DFT results

Calculations on a VRh$_{3}$Ga$_{2}$(110) slab (space group P4/mmm, #123) (d$_{slab}$ = 6.0 Å) with SevenNet-l3i5 (machine-learned potential) yield a surface energy per unit area of 1.65 J/m².

With LDA, we obtain for Mn$_{3}$Pd$_{7}$ (space group C2/m, #12) (remark: not the ground state) a theoretical band gap of 0.00 eV.

Calculations on a MgHg$_{2}$SeTe$_{2}$(010) slab (space group Cm, #8) (d$_{slab}$ = 9.0 Å) with HISS+SOC yield a theoretical band gap of 2.05 eV.

With r2SCAN, we obtain for a neutral Te vacancy (next to 2 Cd and 2 Hg) in CdHg$_{4}$Se$_{3}$Te$_{2}$ (space group Cm, #8) (30-atom supercell) a mean outward NN displacement Δr around the defect of -0.262 Å and a maximum host-atom displacement Δr$_{max}$ of 2.321 Å.

With PBEsol, we obtain for a neutral Ag vacancy (site 4 of 4) in Ag4Al7 (space group P1) (33-atom cell, Al-rich) a defect formation enthalpy ΔH$_{f}$ of 0.65 eV.

Calculations on a RbSr$_{2}$BiO$_{5}$(100) slab (space group Immm, #71) (d$_{slab}$ = 4.2 Å) with HSE06 yield an electron affinity (EA) of 2.14 eV.

With r2SCAN+rVV10, we obtain for a neutral Cd vacancy in Pb$_{2}$CdTe$_{3}$ (space group Immm, #71) (vs. pure elements, 30 atoms/cell) (remark: doubtful: it includes the strain energy of another functional's geometry) a defect formation enthalpy ΔH$_{f}$ of 1.81 eV.

With WC, we obtain for the (100) surface of Ni2HfGe2 (space group I4/mmm) (7.6 Å film) a D(E) averaged from about 0.2 eV below to about 0.2 eV above E$_{F}$ of 0.917 states/eV per atom.

Calculations on MgY$_{2}$Zn$_{4}$ (space group C2/m, #12) with PET-MAD-S 1.6 (machine-learned potential) yield a B$_{0}$ of 62 GPa.

With r2SCAN, we obtain for Cu substituting for Rh in MgZrRh (space group Pnma) (1 in 8) a lattice parameter a of 5.653 Å, a lattice parameter b of 4.718 Å, a unit-cell parameter c of 8.187 Å, a mean distance between the dopant and its 8 nearest neighbours of 2.826 Å and a ΔV/V (per-atom volumes) of 0.178 %.

With r2SCAN, we obtain for a ZnSe(11$\bar{2}$0) slab (space group R3m, #160) (d$_{slab}$ = 8.0 Å) a valence band maximum below the vacuum level of 6.08 eV. Experimentally, ZnSe (F-43m) has an ionisation energy of 6.82 eV (vacuum-cleaved surface).

Calculations on a triclinic CuWO$_{4}$(110) slab (space group P$\bar{1}$, #2) (d$_{slab}$ = 3.4 Å) with PET-OMat-S (machine-learned potential) (remark: not the ground state) yield a surface energy per unit area of 0.42 J/m².

With GAM, we obtain for a Ta$_{4}$TiC$_{5}$(001) slab (space group Immm, #71) (d$_{slab}$ = 7.8 Å) an electron work function of 3.93 eV.

Calculations on an Au-for-vanadium substitution in D022 VAl$_{3}$ (20% Au-doped) with WC yield a D(E) averaged from about 0.4 eV below to about 0.4 eV above E$_{F}$ of 0.416 states/eV per atom.

Calculations on ordered SnS$_{0.5}$Se$_{1.5}$ (space group P2/m, #10) with PET-OMAD-S+D3(BJ) (machine-learned potential) (remark: doubtful: it relaxed to a cell whose proportions differ from the given one's by over 8%) yield a lowest optical-branch frequency at the BZ center (negative for an imaginary mode) of 40.13 1/cm.

Calculations on a neutral Nb vacancy (next to 7 Nb and 1 Ta) in Ta$_{3}$Nb$_{8}$ (space group C2/m, #12) (33-atom supercell) with r2SCAN yield a D(E) averaged from about 0.4 eV below to about 0.4 eV above E$_{F}$ of 1.292 states/eV per atom.